compound, symmetry, system, functional, remark, result
substitutional chlorine impurity (Cl_O) in an amorphous oxide of Ga and Zn in the atomic ratio 1:5, -, "at an O site originally bonded to Zn at 1.82 Å, Zn at 2.05 Å, Zn at 2.12 Å, Zn at 2.18 Å, Fermi level at the conduction band minimum, against ½Cl2 and ½O2", HSE06 (relaxed in HSE06), a learned potential made the glass; not checked against measurements; one site in one model; in a larger cell the conduction band may take its electrons, defect formation energy E^f[X^q] for q = -1 1.72 eV
amorphous InGaZnO4 of low density (5.24 g/cm³), -, "Ga atom (with a share of the trapped electrons; neighbours O at 1.85, 1.96 and 2.06 Å; nearest metal Zn at 2.41 Å; 1.71 Å from the defect) at an O vacancy (charge 0; the missing O was bonded to 2 Ga and 1 Zn; nearest metals Ga at 1.7 Å, Ga at 1.8 Å, Zn at 1.9 Å, Zn at 2.9 Å and Zn at 3.6 Å)", HSE06 on r2SCAN geometries, such values missed their lab check; a learned potential made the glass, ⁷¹Ga QCC (C_Q) -35.2 MHz; electric-field-gradient (EFG) asymmetry η 0.55
wurtzite ZnO, P63mc, "Ga on Zn's site next to a vacancy of Zn, charge -1", r2SCAN, -, net atomic charge from Bader analysis for one O atom 1.3 Å from the center of the defect -1.26 e; net atomic charge from Bader analysis for one O atom 2.1 Å from the center of the defect -1.28 e; 2-atom average of the O net atomic charge (Bader) at 2.7 Å from the defect center -1.24 e; 4-atom average of the Zn net atomic charge (Bader) at 2.8 Å from the defect center 1.27 e; 2-atom average of the O net atomic charge (Bader) at 3.1 Å from the defect center -1.29 e; net atomic charge from Bader analysis for one O atom 3.7 Å from the center of the defect -1.25 e
HCl adsorbed on a free monolayer of h-BN, -, "coverage 0.74 per nm², intact", r2SCAN+rVV10, -, "shortest Cl-H···N hydrogen bond length, from adsorbate H to acceptor N 2.10 Å; largest change in Cl-H bond length on adsorption 0.015 Å"
N on O's site in amorphous In-Zn oxide (In:Zn = 5:1), -, "at an O site originally bonded to Zn at 2.04 Å, In at 2.27 Å, In at 2.32 Å, In at 2.43 Å, In at 2.53 Å, Fermi level at the conduction band minimum, against ½N2 and ½O2", DD-PBE0, "a learned potential made the glass; not checked against measurements, and a related check on crystals missed; one site in one model", defect formation energy E^f[X^q] for q = +1 5.01 eV; defect formation energy E^f[X^q] for q = -1 3.84 eV
diamond-cubic Ge, Fd-3m, interstitial W, HSE06, "an unsure finite-size correction; a lower state may be missing; spin-orbit coupling matters here, and is left out; less sure for a partly filled d or f shell; this method missed its lab check", transition level ε(0/1+) measured from the VBM 0.46 eV; transition level ε(0/1+) measured down from the CBM 0.30 eV
"germanium-doped tetragonal-phase ZrO2 (P42/nmc), doping level 6.25% of cation sites", -, "clamped to the polar phase's (001) plane at -3% biaxial strain, in its own lowest orientation, one quasi-random Zr30Ge2O64 cell", r2SCAN, "not checked against measurements; the tetragonal cell is distorted, and is tetragonal only on average", average high-frequency dielectric constant ε_∞ 4.95
gas-phase dissociative ionization e⁻ + CoCl2(tmeda) → CoCl2⁺ + tmeda + 2 e⁻, -, tmeda: tetramethylethylenediamine, ωB97M-V//ωB97X-D3(BJ), not checked against measurements, 0 K thermochemical limit for the reaction 13.09 eV